Calculated properties

When tetragonal KCrF3 is calculated with r²SCAN+U, the principal component of the electric field gradient at the potassium site is -0.179 ×10²¹ V/m², the quadrupole asymmetry parameter for potassium is 0.00, the K quadrupolar coupling constant C_Q (absolute value) is 0.261 MHz, the highest K NQR frequency is 0.131 MHz, the principal component of the electric field gradient at the chromium site is -5.16 ×10²¹ V/m² and the quadrupole asymmetry parameter for chromium is 0.21.